LaGaO3–KxAg1−xTaO3 (x = 0.5) heterointerface, strained to SrTiO3 (001) / a dielectric-dependent hybrid + SOC / valence band offset (LaGaO3 relative to K0.5Ag0.5TaO3) -0.362 eV / theoretical bandgap of LaGaO3 5.777 eV / theoretical bandgap of K0.5Ag0.5TaO3 3.496 eV
NiAs on BeTe(001) / r2SCAN / interfacial energy 1.06 J/m²
P-6m2 LiPd(0001) on Pnma YAlO3(001) / r2SCAN+rVV10 / shortest interatomic distance across the interface 1.87 angstrom / interfacial dipole 0.49 eV
oxygen interstitial defect at the junction of C49-TiSi2(010) with silicon (001), sheet concentration of 1.69×10¹⁴ atoms/cm² / r2SCAN (remark: another sort of site lies lower; an idealized interface; this method failed its lab check) / change in n-type Schottky barrier height (doped − undoped) 0.16 eV
Ta2Si contact on InP (001) / r2SCAN / interfacial energy 0.96 J/m²
a-P0.6Ti0.4O2.3/4H-SiC gate stack / dielectric-dependent PBE0 (remark: a learned potential made the glass) / theoretical insulator bandgap E_g 6.308 eV
R-3c LaAlO3 (11-20) (distorted by relaxation)/Pm-3m RuAl (110) junction / r2SCAN+rVV10 (remark: this method missed its lab check) / static dielectric constant ε_⊥ of the film perpendicular to its plane 25.5
I4_1md TaAs (001)/P2_12_12_1 As2O5 (100) junction / r2SCAN+rVV10 / shortest interatomic distance across the interface 1.91 angstrom / interfacial dipole -0.66 eV
Li(110) on ZrO2-ended BaZrO3(001) (cubic perovskite structure) / r2SCAN+rVV10 with HSE06 band edges / barrier height Φ_Bn -0.04 eV
R-3m KErTe2 (10-14)/P-4m2 HgCdTe2 (001) [zincblende (100)] junction / r2SCAN+rVV10 / interface separation energy 0.49 J/m² / shortest interatomic distance across the interface 3.03 angstrom / interfacial dipole -0.43 eV
P-3m1 Sc2C (0001) on an I-42d AgGaSe2 (101) substrate / r2SCAN+rVV10 with HSE06 band edges (remark: this method failed a lab check: a barrier's change between two metals on one substrate) / barrier height Φ_Bn -0.13 eV / barrier height Φ_Bp 1.52 eV
Cmcm YSi (010)/C222_1 BaNb2O6 (001) junction / r2SCAN+rVV10 / shortest interatomic distance across the interface 2.16 angstrom / interfacial dipole -1.43 eV
Ni (111) coating on W-terminated W2B (001) / r2SCAN+rVV10 / separation between the metal and substrate slabs 2.05 angstrom
NiAl (110) coating on YB2 (10−11) / r2SCAN+rVV10 / work of interfacial separation per unit area 2.62 J/m² / work of adhesion W_ad (at most 2γ_metal) 2.62 J/m² / θ_c 72 deg / separation between the metal and substrate slabs 1.81 angstrom
Sb_Si at the Er3Si5(11-21)/Si(001) interface, sheet concentration of 0.42×10¹⁴ atoms/cm² / r2SCAN (remark: a nearly equal site gives another shift; an idealized interface; this method failed its lab check) / change in n-type Schottky barrier height (doped − undoped) -0.09 eV
NbZn3 contact on Ge (111) / r2SCAN with HSE06 band edges (remark: this method failed its lab check) / barrier height Φ_Bn 0.68 eV / barrier height Φ_Bp -0.03 eV
P4_2/nmc HfO2 (100) on P4_2/n Ag4SiO4 (111) / r2SCAN+rVV10 with HSE06 band edges / valence band offset (HfO2 relative to Ag4SiO4) -1.86 eV / conduction band offset (HfO2 relative to Ag4SiO4) 2.65 eV
Ti (0001) coating on ZnO (10−10) / r2SCAN+rVV10 (remark: this method failed its lab check) / work of interfacial separation per unit area 3.22 J/m² / work of adhesion W_ad (at most 2γ_metal) 3.22 J/m² / θ_c 70 deg
Ir (111) coating on NaF (110) / r2SCAN+rVV10 (remark: this method failed a lab check: a work of adhesion's change between two substrates) / work of interfacial separation per unit area 0.56 J/m² / work of adhesion W_ad (at most 2γ_metal) 0.56 J/m² / θ_c 144 deg
a-Ca0.8Ta0.2O1.3/GaN gate stack / dielectric-dependent PBE0 (remark: a learned potential made the glass) / theoretical insulator bandgap E_g 5.489 eV
P-6m2 WN (10-10)/Fdd2 Sr3P4 (110) junction / r2SCAN+rVV10 / shortest interatomic distance across the interface 2.27 angstrom / interfacial dipole 1.93 eV
Fm-3m YP (100)/P-4m2 AlInP2 (001) [zincblende (100)] junction / r2SCAN+rVV10 (remark: this method failed a lab check: work of separation) / interface separation energy 1.25 J/m²
Cmcm Hf3AlN (021)/I-42d MgSiAs2 (101) junction / r2SCAN+rVV10 / shortest interatomic distance across the interface 2.41 angstrom / interfacial dipole 0.57 eV
YAs contact on 4H-SiC (000-1) / r2SCAN with HSE06 band edges (remark: this method failed its lab check) / barrier height Φ_Bn 2.82 eV / barrier height Φ_Bp 0.32 eV